compound & symmetry & case & theory & E$_{surf}$ [J/m^2] \\
\hline
Sc$_2$GaGeO$_2$ (001) surface & P-4m2, #115 & - & DFT-PBEsol & 1.13 \\
CaCo$_2$Zn$_2$ intermetallic & I4/mmm, #139 & (213) slab & DFT-r2SCAN & 0.98 \\
D019 Ti$_3$In (0001) surface & P6$_3$/mmc, #194 & - & DFT-PBEsol & 1.90 \\
copper indium gallium selenide (Cu$_3$In$_2$GaSe$_6$) & C2, #5 & (20-1) slab & DFT-r2SCAN & 0.41 \\